DFT results

GGA-PBE gives Fe2Dy3Si3 (#63) a heat of formation of -0.66 eV/atom.
RPBE+D3 gives Ga4TeSe2S (P3m1) (-1.2% biaxial strain in the (0001) plane) a ΔE vs. the undeformed cell of 2.533 meV atom⁻¹ and a mean in-plane stress σ_∥ (positive = tensile) of -1.269 GPa.